Calculated properties

At the r²SCAN level, AlGaSb2O8 in Cm shows a mean distance from the Sb site to its first shell of neighbours of 1.967 Å.

According to r²SCAN, Ga3SbN2As2 in Pm, #6 has a mean distance from the Sb site to its first shell of neighbours of 2.200 Å.

At the r²SCAN level, CaSb4 in P2_1/c, #14 shows a mean distance from the Sb site to its first shell of neighbours of 2.836 Å.

At the r2SCAN+rVV10 level, Al3B5N5Sb3 in P3m1 (remark: doubtful: the result may have an error that comes from the set-up or the analysis) shows a mean distance from the Sb site to its first shell of neighbours of 2.776 Å.

According to GGA-PBEsol, Ga3BN2Sb2 in Pm, #6 has a mean distance from the Sb site to its first shell of neighbours of 2.968 Å.

According to GGA-PBEsol, CeSb5 in C2/m, #12 has a mean distance from the Sb site to its first shell of neighbours of 3.138 Å.

According to HSE, Ba2CaMgCd2Sb2As2 in Cm, #8 has a mean distance from the Sb site to its first shell of neighbours of 2.841 Å.

According to r2SCAN+D3(BJ), Sb2STe2 in C2/m, #12 has a mean distance from the Sb site to its first shell of neighbours of 2.665 Å.

According to r²SCAN, BaSrMgGa2Sb4 in Cm has a mean distance from the Sb site to its first shell of neighbours of 2.816 Å.

According to r2SCAN+D3(BJ), C7H3F2Sb in P2_1/m, #11 has a mean distance from the Sb site to its first shell of neighbours of 2.080 Å.

At the HSE level, K3BSb2 in C2/c, #15 shows a mean distance from the Sb site to its first shell of neighbours of 2.081 Å.